Computed values

Task: estimate the transition-state theory on r2SCAN+rVV10 result for the reaction [C5H14NSi]* + HfCpCl3 → Cl* + [C5H14NSi]Hf(C5H5)Cl2* (HfCpCl3 = trichloro(cyclopentadienyl)hafnium) at a full inhibitor layer of (dimethylamino)trimethylsilane (bound by SiMe3(NMe2) → SiC5H14N* + ½ H2; 1.9 per nm²) on clean Ru(0001) (1.57 nm² supercell, gas pressure 10 Pa) (remark: not checked against measurements; an unconfirmed saddle; with estimated vibrations).
Answer: log10 of the prefactor of the reaction from the adsorbed state in s⁻¹ (250 °C) 11.8 and log10 of the rate constant of the reaction from the adsorbed state in s⁻¹ (250 °C) 1.8

Task: estimate the transition-state theory on r2SCAN+rVV10 result for the reaction Mo(cht)(CO)3 → Mo(cht)(CO)2* + CO* (Mo(cht)(CO)3 = tricarbonyl(cycloheptatriene)molybdenum) at a full inhibitor layer of aniline (bound by aniline → C6H6N* + ½ H2; 2.7 per nm²) on clean W(110) (1.48 nm² supercell, gas pressure 10 Pa) (remark: not checked against measurements; from a constrained structure, not a true saddle; with estimated vibrations).
Answer: log10 of the prefactor of the reaction from the adsorbed state in s⁻¹ (250 °C) 9.7, log10 of the rate constant of the reaction from the adsorbed state in s⁻¹ (250 °C) 12.4, log10 of the reverse rate constant in s⁻¹ (250 °C) 4.7 and log10 of the forward rate per site in s⁻¹, ignoring the reverse reaction (250 °C) 4.1

Task: estimate the transition-state theory on r2SCAN+rVV10 result for the reaction Ru(CO)3(dmbd·H)* + H2 → RuH(CO)3(dmbd·H)* + H* (with that H on an atom that held the fragment) on TiN(111), with a full layer of O in the places of the next N, and H on one O in three, carrying the product of O-H* + Ru(dmbd)(CO)3 → O-Ru(CO)3(dmbd·H)* (0.93 nm² supercell, gas pressure 10 Pa) (remark: not checked against measurements; includes a rearrangement of the surface; with estimated vibrations).
Answer: log10 of the prefactor of the reaction from the adsorbed state in s⁻¹ (250 °C) 13.9 and log10 of the rate constant of the reaction from the adsorbed state in s⁻¹ (250 °C) 12.5